Computed values

We ran SevenNet-0 (machine-learned potential) on Sc8FeRu3Pd4 (I4/mmm, #139) and found that its ΔE_f is -0.77 eV per atom.
We ran r²SCAN on FeCu4Se3S (Cm, #8) and found that its ΔE_f is -0.31 eV per atom.
We ran r²SCAN on InAlGa2As2Sb2 (Cm) and found that its calculated density is 5.145 g/cm3, its average nearest-neighbor distance ⟨d_NN⟩ is 2.542 Å, its lattice parameter a is 15.71 Å, its lattice parameter b is 4.247 Å, its c is 7.351 Å and its angle β between the conventional lattice vectors a and c is 117.4 degrees.
We ran GGA-PBEsol on Mg4MnSTe4 (I-4) and found that its maximum local spin moment is 4.281 μ_B.